First-principles data

## gaseous TaCl4(dmp), name: tetrachloro(3-dimethylaminopropyl)tantalum
ωB97M-V//ωB97X-D3(BJ) results
remark: the ion is at best metastable
energy change of the cation on relaxation from the neutral geometry: -1.16 eV

## gaseous ScCl2(NCO), name: dichloro(isocyanato)scandium
ωB97M-V//ωB97X-D3(BJ) results
energy change of the cation on relaxation from the neutral geometry: -0.45 eV
energy change on structural relaxation of the anion after vertical electron attachment: -0.32 eV

## gaseous AlMe2(OAc), name: (acetato)dimethylaluminium
ωB97M-V//ωB97X-D3(BJ) results
energy change of the cation on relaxation from the neutral geometry: -0.81 eV

## gaseous (CF3)2CO, name: hexafluoroacetone
ωB97M-V//ωB97X-D3(BJ) results
energy change of the cation on relaxation from the neutral geometry: -0.60 eV
energy change on structural relaxation of the anion after vertical electron attachment: -0.79 eV